Simulation summary

Q: What does r2SCAN+rVV10 give for a surface Mg atom (bonded to 5 O, and to F of the adsorbate; 0.1 Å above the adsorbate-free surface's top heavy atom; one of 4 alike) beside the adsorbed product of the step WF6 → WF5* + F* on clean (100) surface of MgO (adsorbed at an areal density of 0.71/nm²) (remark: the product may have lower forms)?
A: The shortest bond length Mg-O is 2.06 Å, the longest bond length Mg-O is 2.23 Å and the bond length Mg-F (to the adsorbate) is 2.02 Å.

Task: estimate the DD-RSH-CAM result for the Rh_Si defect in hafnon (hafnium silicate) (remark: less sure for a partly filled d or f shell).
Answer: transition level above valence band (+2/+1) 1.56 eV, transition level below conduction band (+2/+1) 7.34 eV, transition level above valence band (+1/0) 2.43 eV, transition level below conduction band (+1/0) 6.47 eV, transition level above valence band (0/-1) 4.10 eV and transition level below conduction band (0/-1) 4.80 eV

Q: What does harmonic transition-state theory on r2SCAN+rVV10//rev-vdW-DF2 give for N2H4* dissociation to NH2NH* and H* on Rh(211) with 1.7 preadsorbed methylcyclopentadienyl groups per nm² (cell cross-section 1.78 nm^2) (remark: the same calculation in rev-vdW-DF2 missed its lab check on clean surfaces' barriers; the layer has a lower arrangement that the search missed; any barrier to entering the layer is left out; the slab's lower magnetic state isn't used)?
A: The log10 of the reaction probability per collision from the gas (300 °C, if the layer doesn't block it) is 0.0.

Task: estimate the HSE06+D3(BJ)//r2SCAN+rVV10 result for a 4-atom bismuth nucleus on the clean GaAs(110) surface (most favorable adsorption geometry found, cluster unreacted with the surface) (remark: the same calculation in r2SCAN+rVV10 missed its lab check).
Answer: binding energy per atom against isolated adatoms (positive if bound) 0.86 eV, binding energy per atom against free atoms (positive if bound) 2.89 eV and energy to split into adsorbed clusters of 2 and 2 atoms 2.08 eV

Q: What does r2SCAN+rVV10 give for the etch step (*C)2(*CH)CH + H2O2(g) → (*C)2CH(OH) + *CH(OH) (H2O2 breaking the C-C dimer bond) on 2×1 dimer-reconstructed diamond(100) surface, one H per dimer atom (1.01 nm^2 surface supercell)?
A: The zero-point correction to the reaction energy (from the separated reactants to the product) is 0.22 eV.

Q: What does rev-vdW-DF2 give for the band of the symmetric In-C stretch of CH3 bonded to In (one mode per cell) at the reacting site after the step InMe3 → InMe2* + Me* on Ru(0001), with a quarter layer of O in hcp hollows (2×2) (supercell cross-section 1.0 nm²) (remark: the product may have lower forms)?
A: The mean length of the stretching bonds is 2.140 Å.

Task: estimate the HSE06//r2SCAN+rVV10 result for the reaction O(surface) + 1/2 S2(g) → S(surface) + 1/2 O2(g) on initially bare α-MoO3(010), after replacing 5.4 O per nm² by S (1.29 nm^2 surface supercell) (remark: not checked against measurements; the slab may be too thin).
Answer: mean reaction energy (from zero up to this coverage) 1.62 eV

Task: estimate the harmonic transition-state theory on RPBE//rev-vdW-DF2 result for the reaction Si3H8* → SiH3SiH2SiH2* + H* on Si-terminated IrSi(011) (axes b < a < c) precovered with 2.5 CH2CHCH2 per nm² (cell cross-section 1.57 nm^2) (remark: it may split as it lands; the saddle has no imaginary mode on a rigid slab; the layer rearranges into a higher form than its reference, and a lower one may exist; the saddle is mainly another motion than the bond's breaking; the reactant is unbound in this method, so this means little).
Answer: log10 of the forward rate constant in s⁻¹ (200 °C) 4.0, log10 of the forward rate constant in s⁻¹ (300 °C) 5.5 and log10 of the forward rate constant in s⁻¹ (400 °C) 6.5